DFT results

| Compound | System | Theory | Remark | Stable charge with the Fermi level at the VBM of Si [e] | Stable charge with the Fermi level at the CBM of Si [e] |
|---|---|---|---|---|---|
| Si vacancy with added 2 H near the interface of HfO2/SiO2 on Si(001) | 3.0 Å deep in Si, interface 1, top SiO2/Si(001) interface | TASK | one site in one model; shallow levels aren't counted | 0.00 | -1 |
| Si vacancy near the HfO2/Si(001) interface | 3.0 Å into the Si from interface 2, the lower (001) face of Si against HfO2, at a site bonded to 4 Si | HISS | one site in one model; shallow levels aren't counted; a nearby site is lower; a lower state of another sort isn't counted; a broken-symmetry spin state | 2 | -1 |
| nitrogen vacancy near the Si2N2O/Si(001) interface | Δz = 0.2 Å into Si from interface 1, site with coordination 3 (all Si) | HISS | one site in one model; shallow levels aren't counted; the defect moves or rebonds away from this site | 1 | -1 |
| Si vacancy near the Al2O3/Si(001) interface | 3.0 Å into the Si from interface 2, the lower (001) face of Si against Al2O3, at a site bonded to 4 Si | TASK | one site in one model; shallow levels aren't counted; includes a wider rearrangement of the stack; a broken-symmetry spin state | 0.00 | -2 |